DFT results

Within r2SCAN, TaSiP (P4/nmm) is found to have a lowest ω_opt(Γ) (< 0 if imaginary) of 98.50 cm-1.

TiIrCoAl (F-43m) (at 12 GPa) was studied in HSE06, where its calculated energy band gap equals 0.00 eV.

Within r2SCAN, Cs2 Mg2 S4 Sr1 (C2/m) (under biaxial strain of +1.6% in the (001) plane, other dimensions fixed) (remark: without LO-TO splitting) is found to have a maximum zone-center phonon frequency (no LO-TO splitting) of 382 cm-1.

Al3 As1 In3 Sb5 (P3m1) was studied in PET-OMAD-S (machine-learned potential), where its C44 equals 19.66 GPa, its Voigt-Reuss-Hill Poisson ratio ν_VRH equals 0.291, its Vickers hardness HV from an empirical formula equals 3.443 GPa, its isotropic aggregate VP equals 3.930 km/s, its transverse acoustic velocity vT in polycrystalline form equals 2.135 km/s and its ΘD (elastic) equals 226.5 K.

Within PET-OMAD-S (machine-learned potential), CaIrRuSi2 (I-4m2) (on the lattice of CaIrRuGe2) is found to have a lowest ω_opt(Γ) (< 0 if imaginary) of 139.1 cm-1.

Ca3 F3 N1 (Pm-3m) was studied in r2SCAN+D3(BJ), where its volume per atom equals 15.5 Å³ per atom.

Ge1 Mg2 Te4 (I-42m) was studied in MACE-MPA-0 (machine-learned potential), where its C44 equals 14.09 GPa, its Voigt-Reuss-Hill Poisson ratio ν_VRH equals 0.314, its isotropic aggregate VP equals 2.846 km/s, its transverse acoustic velocity vT in polycrystalline form equals 1.483 km/s and its ΘD (elastic) equals 149.7 K.

Within HSE06, Lu1 N4 Sc3 (P-43m) is found to have a calculated energy band gap of 3.46 eV.

Ga5Al2P3Sb4 (R3m) (at 4.5 GPa) was studied in PBEsol, where its lowest ω_opt(Γ) (< 0 if imaginary) equals 27.02 cm-1.

Within BLYP, Ba2 O6 Sn1 Ti1 (Fm-3m) is found to have a volume per atom of 14.4 Å³ per atom.

ordered CdS0.2Se0.6Te0.2 (R3m) (at a pressure of 2 GPa) was studied in WC (remark: doubtful: the gap is so narrow that the bands may be crossed or inverted), where its calculated minimum direct band gap equals 0.038 eV.

Within LDA, Br2 Cl2 In3 O4 Sc1 (Fmm2) is found to have a ΔEf of -2.00 eV per atom.

InAl2NP2 (I-4m2) (+2.25% shear strain between [100] and [001]) was studied in HSE06, where its calculated minimum direct band gap equals 1.057 eV.

chalcopyrite copper aluminum ditelluride (biaxial ε∥ = -2.4%, (001) plane) was studied in HSE06 (remark: without LO-TO splitting), where its maximum zone-center phonon frequency (no LO-TO splitting) equals 338 cm-1.

Within TASK, Br6 Li1 Rb2 Rh1 (P-3m1) (remark: doubtful) is found to have a hole effective mass (harmonic mean over directions) of 2.861 m₀.

Within r2SCAN, barium zincate (BaZnO2) (Cmcm) (at the lattice parameters of SrZnO2) is found to have a mean distance to the closest neighbouring atom of 2.096 angstrom and a ⟨d⟩ from the Ba site to its 7 NNs of 2.680 angstrom.